DFT results

DFT-HSE06 gives a Ga atom (bonded to 4 O at 1.82 to 1.87 Å; 2.3 Å from the defect's centre; 3.5 Å into the amorphous InGaZnO4 from the interface) at interstitial H (charge +1; 5.0 Å into the amorphous InGaZnO4 from the interface) in a stack of model 2 of the amorphous SiO₂/amorphous InGaZnO₄ heterostructure (remark: one small model of the interface; includes a wider rearrangement of the stack) an intrinsic-atomic-orbital (IAO) charge of Ga (ground state) of 1.06 e. r2SCAN ΔSCF on r2SCAN+rVV10 geometries predicts that a surface F atom (bonded to Hf; 0.5 Å below the adsorbate-free surface's top heavy atom) beside intact adsorbed EtSH on fluorinated monoclinic HfO2(-111), with 18.3 F per nm² (coverage 0.76 per nm²) (remark: its lab check passed, but had no case like this; the surface is metastable, as it has a lower form; a bond of the surface opens) has a core-level F 1s binding energy (from the vacuum level of the adsorbate-free surface, calibrated to one measured line) of 691.16 eV. PBE0-D3(BJ)//ωB97X-D3(BJ) predicts that the H-loss channel forming ZrCl₂⁻ in DEA to gaseous ZrHCl₂ (remark: not checked against measurements) has a thermochemical threshold energy at 0 K of 1.69 eV. DFT-PBEsol predicts that the band of the Si-O stretch of OH bonded to Hf and Si (mixed with the motion of the slab's own bonds; one mode per cell) at the reacting site before the step O-HfCl3* + H2S → O-HfCl2(SH)* + HCl (earlier: HfCl4 binds at O-H and loses Cl as HCl) on α-cristobalite SiO2(101) with 4.9 single silanols per nm² (1.6 nm² cell) (remark: not checked against measurements; less sure, as it couples to atoms that were held; rough, from few k-points) has an infrared intensity (per cell, summed over both in-plane directions) of 280 km/mol. rev-vdW-DF2 gives Co_5 cluster on the clean GaN(101̄0) surface (lowest-energy geometry found, no chemical reaction with the support) (remark: the same calculation in r2SCAN+rVV10 missed its lab check; its magnetic state differs between methods) a binding energy per atom against isolated adatoms (positive if bound) of 1.20 eV, an energy to detach one atom as an isolated adatom of 1.67 eV, an energy per atom relative to the bulk metal of 1.42 eV, a binding energy per atom against free atoms (positive if bound) of 3.75 eV and an energy to split into adsorbed clusters of 3 and 2 atoms of 0.94 eV. r2SCAN+rVV10 gives CH₃/hydroxylated m-ZrO₂(1̄11), bridging OH density 4.5 nm⁻² (intact molecule, surface coverage 0.75 nm^-2) (remark: not checked against measurements) an adsorption energy (negative if bound) of -0.42 eV. ωB97M-V/C-PCM//B3LYP-D4 with no outer waters predicts that the aqueous half-reaction [TiO(OH)3]⁻ + H2O + H⁺ + e⁻ ⇌ [Ti(OH)4(H2O)]⁻ (remark: the same calculation in ωB97M-V/SMD missed its lab check) has a standard reduction potential vs SHE of -0.83 V. ωB97M-V//PBE0-D3(BJ) predicts that the gas-phase reaction NbF4I → NbF4 + I (remark: not checked against measurements) has a bond dissociation enthalpy at 298 K of 184.1 kJ/mol, a Gibbs energy of reaction at 298 K and 1 bar of 144 kJ/mol, a Gibbs energy of reaction at 500 K and 1 bar of 116 kJ/mol and a Gibbs energy of reaction at 700 K and 1 bar of 88 kJ/mol. PBEsol ΔSCF on HSE06 geometries predicts that an O atom (bonded to 2 Si at 1.61 to 1.67 Å with an angle of 137°; 3.3 Å from the defect's centre; 0.4 Å into the amorphous SiO2 from the interface) at a Si dangling bond (backed by three Si, a centre of the Pb family) (charge -1; 0.6 Å into the Si from the interface) in a stack of SiO2 on Si(110) (remark: atoms' shifts narrowly missed their lab check; one small model of the interface) has a core-level O 1s binding-energy shift (relative to the mean line inside the amorphous SiO2 without the defect) of -1.49 eV, an initial-state part of the O 1s shift (relative to the mean line inside the amorphous SiO2 without the defect) of -0.45 eV and a final-state (screening) part of the O 1s shift (relative to the mean line inside the amorphous SiO2 without the defect) of -1.04 eV. rev-vdW-DF2 gives the reaction Rh(cod)(Cp)* → Rh(cod)* + (Cp)* on Rh(111) precovered with 3.8 NH per nm² (1.57 nm² cell, cod: 1,5-cyclooctadiene) (remark: this method missed its lab check on clean surfaces' barriers; the clean surface's value is doubtful; only an estimate, as no saddle converged; it binds differently on the clean surface) an energy of the transition state less that on the clean surface, both relative to the gas of 0.90 eV. ωB97M-V/SMD//B3LYP-D4 with 12 explicit outer waters predicts that the reaction [Al(OH)₂(H₂O)₃]⁺(aq) ⇌ [Al(OH)₃(H₂O)₂](aq) + H⁺(aq) (remark: this method missed its lab check; the method's mean absolute error on like measurements is 1.6 log units) has a pKa at 25 °C of 5.5 and a standard Gibbs energy of reaction at 25 °C of 31.4 kJ/mol. PBE0-D3(BJ) predicts that gaseous Mo(PhMe)2 has a shortest Mo-C distance (centre to ligand) of 2.262 Å, a longest Mo-C distance (centre to ligand) of 2.276 Å, an intrinsic atomic orbital charge on the central Mo of 0.37 e and a Bader charge on the central Mo of 0.95 e.